Q: What does PBE+D3(BJ) give for TiPtSSe3 (space group P3m1) (on the lattice of HfPtSSe3)?
A: The average nearest-neighbor distance ⟨dNN⟩ is 2.516 Å and the mean distance between the titanium site and the 6 closest atoms is 2.546 Å.

Q: What does DFT-PBE give for Al2PAs (space group P-4m2) (+3% shear strain between [001] and [110])?
A: The average nearest-neighbor distance ⟨dNN⟩ is 2.415 Å, the minimum distance from As to its nearest neighbors is 2.453 Å and the longest As bond length in the first coordination shell is 2.475 Å.

Q: What does DFT-PBEsol give for MgZnHf2O6 (space group R3) (using the MgZnGe2O6 cell parameters)?
A: The average nearest-neighbor distance ⟨dNN⟩ is 1.935 Å and the mean distance between the hafnium site and the 6 closest atoms is 2.032 Å.

Q: What does rVV10 give for B2NSb (space group P-6m2) (using the B2NAs cell parameters)?
A: The average nearest-neighbor distance ⟨dNN⟩ is 1.767 Å and the mean distance between the antimony site and the 3 closest atoms is 1.767 Å.

Task: estimate the DFT (LDA) result for In4Sb3P (space group P-43m) (using the In4As3P cell parameters).
Answer: average nearest-neighbor distance ⟨dNN⟩ 2.518 Å and mean distance between the antimony site and the 4 closest atoms 2.640 Å

Q: What does DFT (LDA) give for CaTaNb2O6 (space group Amm2) (using the BaTaNb2O6 cell parameters)?
A: The average nearest-neighbor distance ⟨dNN⟩ is 2.023 Å and the mean distance between the calcium site and the 10 closest atoms is 2.651 Å.

Task: estimate the DFT-PBE result for Hg2NaAlAs2 (space group Ibam) (on the lattice of K2NaAlAs2).
Answer: average nearest-neighbor distance ⟨dNN⟩ 2.725 Å and mean distance between the mercury site and the 14 closest atoms 3.813 Å

Task: estimate the DFT-PBEsol result for CsBr (space group Fm-3m) (on the lattice of RbBr).
Answer: average nearest-neighbor distance ⟨dNN⟩ 3.422 Å and mean distance between the cesium site and the 6 closest atoms 3.422 Å

Task: estimate the DFT-PBEsol result for Ba2SrSn3O9 (space group P4/mmm) ((001) in-plane biaxial strain of +3%, no out-of-plane cell relaxation).
Answer: average nearest-neighbor distance ⟨dNN⟩ 2.252 Å, minimum distance from Ba to its nearest neighbors 2.962 Å and longest Ba bond length in the first coordination shell 2.989 Å

Task: estimate the DFT-PBE result for Ti2CrCN2 (space group P3m1) (using the Ti2HfCN2 cell parameters).
Answer: average nearest-neighbor distance ⟨dNN⟩ 2.128 Å and mean distance between the chromium site and the 6 closest atoms 2.211 Å

Task: estimate the rVV10 result for NbSTe (space group P-6m2) (using the TiSTe cell parameters).
Answer: average nearest-neighbor distance ⟨dNN⟩ 2.680 Å and mean distance between the niobium site and the 6 closest atoms 2.680 Å

Q: What does DFT-PBEsol give for a 2D form of Ta3SnSe8?
A: The average nearest-neighbor distance ⟨dNN⟩ is 2.598 Å, the thickness between the outermost atoms is 3.122 Å, the lattice parameter along the a axis is 7.329 Å and the mean distance between the tantalum site and the 6 closest atoms is 2.594 Å.